HSE06 gives orthorhombic Ca2GeSe4 [Cmmm] (at the lattice parameters of Ca2SnSe4) a calculated electronic band gap of 0.51 eV.
Measurements on KCN (cubic, Fm-3m) at ambient pressure find a refractive index of 1.41 (at 589 nm). PBEsol predicts that monoclinic KCN [Cc] (at 0.5 GPa) has an energy at which optical absorption first reaches 10 per micrometre of 6.021 eV, a reflectance R at λ = 589 nm of 5.219 %, a refractive index at 589 nm of 1.592, an Im(ñ) at 589 nm of 0.000, a refractive index at 193 nm of 2.018 and an Im(ñ) at 193 nm of 0.318.
r²SCAN gives tetragonal SrCu2GeTe4 [I-42m] (remark: doubtful: it relaxed to a cell whose proportions differ from the given one's by over 8%) a conduction-band effective mass of 0.37 mₑ.
PET-OMat-S (machine-learned potential) gives orthorhombic MoAgPt [Cmmm] a lowest Γ-point phonon frequency excluding acoustic modes (imaginary reported as negative) of -84.76 1/cm.